Simulation summary

With PET-MAD-S 1.6 (machine-learned potential), we obtain for Mg5S4Te (R3m) an elastic tensor component C44 of 17.33 GPa, a Hill-averaged Poisson ratio of 0.335, an isotropic aggregate VP of 5.540 km/s, a transverse sound velocity vt of the polycrystalline aggregate of 2.763 km/s and a θD from the mean sound velocity of 317.3 K.